Calculated properties

We ran HSE06+D3(BJ) on SnP in R3m (remark: doubtful) and found that its computed band-gap energy is 0.22 eV.
We ran DFT-PBEsol on Mg$_3$NBi in Pm-3m, no. 221 (at 20 GPa) and found that its softest optical mode frequency at q = 0 (negative if unstable) is 183.6 cm⁻¹, its directionally averaged lattice thermal conductivity κ$_L$ at 300 K is 13.73 W/(m·K) and its average lattice thermal conductivity of the isotopically pure crystal at 300 K is 14.41 W/(m·K).
We ran rVV10 on SrTa$_2$Si$_2$C in P4/mmm, no. 123 and found that its V/N is 18.3 Å3/atom.
When Y$_2$Ru$_2$Ga intermetallic in Immm, no. 71 is calculated with HISS, the bulk modulus B$_0$ is 122 GPa.
We ran DFT (r2SCAN) on SrCdAl4 in Cmmm and found that its DOS within ~0.4 eV of E$_F$ is 0.446 states/eV per atom and its frequency of the highest optical mode at Γ in the computed cell is 309.9 cm⁻¹.
We ran MS2 on the hafnium gallium silicide Hf$_2$GaSi$_3$ in R-3m, no. 166 (on the lattice of Hf2GaAl3) and found that its computed band-gap energy is 0.00 eV.
When TaMn$_3$Ge$_2$C$_2$ in P3m1, no. 156 is calculated with hybrid DFT (HSE06) (remark: doubtful), the formation enthalpy is 0.03 eV atom⁻¹.
When unstrained Pb3O4 (P42/mbc) is measured, the static permittivity is 17.8 (at 400 MHz). When lead(II,IV) oxide in Pbam, no. 55 (+4.5% uniaxial strain along [010], other dimensions held) is calculated with DFT-PBEsol, the ε(0) is 27.3.
When ordered SnZnS$_{0.5}$Se$_{1.5}$ in R3m, no. 160 is calculated with MACE-MPA-0 (machine-learned potential) (remark: without LO-TO splitting), the highest phonon wavenumber at q = 0 (without LO–TO splitting) is 239 cm⁻¹.
We ran HISS on the hafnium titanium tin oxide HfTiSnO$_6$ in P312, no. 149 (at 1.5 GPa) and found that its computed band-gap energy is 4.49 eV.
When Ba2Ag2SeTeF2 in P4mm (+3% biaxial strain in the (100) plane, other dimensions held) is calculated with r2SCAN+D3(BJ)-ATM, the strain-induced change in total energy is 14.40 meV per atom and the average in-plane stress (tensile positive) is 3.060 GPa.
When Mg$_2$ZnGa$_5$ intermetallic in Cmmm, no. 65 is calculated with PET-MAD-S 1.6 (machine-learned potential), the V/N is 17.6 Å3/atom.